First-principles data

We ran PBEsol on the neutral point defect Va_{B} (site 2 of 2) in hexagonal YSc3B8 (P6/mmm) (supercell size: 24 atoms, reference: pure elements) and found that its formation enthalpy is 2.85 eV.